Calculated properties

rev-vdW-DF2 gives Cl6MnPb (R3) an average electron effective mass of 1.25 m₀. PET-OMat-S (machine-learned potential) predicts that HgNi2Sn (P-3m1) has an E_form of -0.1 eV per atom.